Simulation summary

cubic Ta₆SnGe (tantalum tin germanide) (space group Pm3̄), biaxially strained by +1.5% in the (001) plane; GGA-PBEsol; mean density of states in a window of roughly ±0.2 eV centred on E_F 1.080 states/eV per atom; strain energy 6.973 meV atom⁻¹; average in-plane stress (σ_xx + σ_yy)/2 (tensile > 0) 4.973 GPa
tetragonal FeCoB₂ (iron cobalt boride) (space group I4̄m2), biaxially strained by -1.5% in the (001) plane; GGA-PBE; strain along the (001) plane normal 1.076 %
monoclinic Hf₂Ta₃C₅ (hafnium tantalum carbide) (space group C2/m); GGA-PBE; formation energy per atom -0.8 eV per atom
cubic Al₅Co₃ intermetallic (space group Im3̄m); MACE-MPA-0 (machine-learned potential) (remark: without LO-TO splitting); maximum zone-center phonon frequency (no LO-TO splitting) 439 1/cm
SrSnPCl (space group R3m); PET-OMat-S (machine-learned potential) (remark: doubtful: it relaxed to a cell whose proportions differ from the given one's by over 8%); K_0 22 GPa
trigonal MgZnO₂ (magnesium zinc oxide) (space group P3m1), ordered, space group P3m1, 33% unlike pairs; GGA-PBE; relative energy vs. the P3m1 ordering with 17% heteroatomic pairs -2.943 meV atom⁻¹
tetragonal YCo₄Al₈ intermetallic (space group I4/mmm); PET-OMat-S (machine-learned potential); c44 65.13 GPa; Poisson's ratio (Voigt–Reuss–Hill average) 0.235; isotropic aggregate V_P 6.973 km/s; transverse acoustic velocity v_T in polycrystalline form 4.103 km/s; elastic-constant Debye temperature T_D 558.2 K
orthorhombic Pb₃ZrHf₂O₉ (lead zirconium hafnium oxide) (space group Cmmm); GGA-PBEsol; mean atomic volume 14 Å³/atom